DFT results

Calculations on gaseous Al(acac)2 (name: bis(acetylacetonato)aluminium) with PBE0-D3(BJ)//ωB97X-D3(BJ) (remark: not checked against measurements) yield a vertical IP of 4.98 eV, an adiabatic ionization energy (AIE) of 4.62 eV and a vertical electron affinity of 0.71 eV. Calculations on gaseous Ir(NMe2)3 (name: tris(dimethylamido)iridium) with PBE0-D3(BJ)//ωB97X-D3(BJ) (remark: not checked against measurements) yield a vertical IP of 6.57 eV, an adiabatic ionization energy (AIE) of 6.57 eV, an adiabatic electron affinity EA_ad of -0.09 eV and a VDE of the anion of 0.92 eV. Calculations on gaseous ZnH(SH) (name: hydrido(sulfanyl)zinc) with r2SCAN-D4//ωB97X-D3(BJ) (remark: not checked against measurements) yield a vertical IP of 9.68 eV, an adiabatic ionization energy (AIE) of 9.56 eV, an adiabatic electron affinity EA_ad of 0.25 eV and a VDE of the anion of 1.16 eV. Calculations on gaseous ZnMePh (name: methyl(phenyl)zinc) with ωB97M-V//ωB97X-D3(BJ) (remark: not checked against measurements) yield a vertical IP of 8.89 eV and an adiabatic ionization energy (AIE) of 8.59 eV. With B2GP-PLYP-D3(BJ)//ωB97X-D3(BJ), we obtain for gaseous SiCl2(C2H4) (name: dichloro(ethylene)silicon) (remark: not checked against measurements) a vertical IP of 9.44 eV, an adiabatic ionization energy (AIE) of 8.49 eV, an adiabatic electron affinity (rearranged anion) of 0.65 eV and a vertical detachment energy (VDE) of the structurally rearranged anion of 2.70 eV. Calculations on gaseous HfI(NMe2)3 (name: tris(dimethylamido)iodohafnium) with ωB97M-V//ωB97X-D3(BJ) (remark: not checked against measurements) yield a vertical IP of 8.11 eV and an adiabatic ionization energy (AIE) of 7.53 eV. Calculations on gaseous TiMeF (name: fluoro(methyl)titanium) with PBE0-D3(BJ)//ωB97X-D3(BJ) (remark: not checked against measurements) yield a vertical IP of 7.43 eV, an adiabatic ionization energy (AIE) of 7.21 eV, a vertical electron affinity of 0.60 eV, an adiabatic electron affinity EA_ad of 0.63 eV and a VDE of the anion of 0.66 eV. With ωB97M-V//ωB97X-D3(BJ), we obtain for gaseous RhOCl2 (name: dichlorooxorhodium) (remark: not checked against measurements) a vertical IP of 10.72 eV, a vertical electron affinity of 3.06 eV, an adiabatic electron affinity EA_ad of 3.62 eV and a VDE of the anion of 4.30 eV. Calculations on gaseous HfCp2F (name: bis(cyclopentadienyl)fluorohafnium) with ωB97M-V//ωB97X-D3(BJ) (remark: not checked against measurements) yield a vertical IP of 5.83 eV, an adiabatic ionization energy (AIE) of 5.78 eV, an adiabatic electron affinity EA_ad of 0.12 eV and a VDE of the anion of 0.21 eV. Calculations on gaseous CF3O (name: trifluoromethoxy radical) with B2GP-PLYP-D3(BJ)//ωB97X-D3(BJ) (remark: not checked against measurements) yield a vertical IP of 13.89 eV, a vertical electron affinity of 3.54 eV and a VDE of the anion of 5.55 eV. With B2GP-PLYP-D3(BJ)//ωB97X-D3(BJ), we obtain for gaseous SnCl2(C2H4) (name: dichloro(ethylene)tin) (remark: not checked against measurements) a vertical IP of 9.47 eV, an adiabatic ionization energy (AIE) of 9.00 eV, a vertical electron affinity of 0.53 eV, an AEA to a weakly bound anionic complex of fragments of 1.35 eV and an anion VDE (anion is a weakly bound complex of fragments) of 1.79 eV. With CCSD(T)//ωB97X-D3(BJ), we obtain for gaseous ScFCl2 (name: dichlorofluoroscandium) (remark: not checked against measurements) a vertical IP of 11.92 eV, an adiabatic ionization energy (AIE) of 11.05 eV, a vertical electron affinity of 1.28 eV, an adiabatic electron affinity EA_ad of 1.46 eV and a VDE of the anion of 1.75 eV. With ωB97M-V//ωB97X-D3(BJ), we obtain for gaseous NbF5(CO) (name: carbonylpentafluoroniobium) (remark: not checked against measurements; probably too low, as the hole spreads too widely) a vertical IP of 14.37 eV. With PBE0-D3(BJ)//ωB97X-D3(BJ), we obtain for gaseous Fe(CO)3(SMe2) (name: tricarbonyl(dimethyl sulfide)iron) (remark: not checked against measurements; a ground state's spin is unsure) a vertical IP of 7.03 eV, an adiabatic ionization energy (AIE) of 6.53 eV, a vertical electron affinity of 0.69 eV and an adiabatic electron affinity EA_ad of 1.24 eV. Calculations on gaseous AlMe(SMe) (name: (methanethiolato)(methyl)aluminium) with PBE0-D3(BJ)//ωB97X-D3(BJ) (remark: not checked against measurements) yield a vertical IP of 7.35 eV, an adiabatic ionization energy (AIE) of 6.56 eV, a vertical electron affinity of 0.90 eV, an adiabatic electron affinity EA_ad of 1.29 eV and a VDE of the anion of 1.57 eV. With r2SCAN-D4//ωB97X-D3(BJ), we obtain for gaseous SnCl2Br (name: bromodichlorotin) (remark: not checked against measurements) a vertical IP of 9.38 eV, an adiabatic ionization energy (AIE) of 8.62 eV, a vertical electron affinity of 3.18 eV, an adiabatic electron affinity EA_ad of 3.94 eV and a VDE of the anion of 4.29 eV.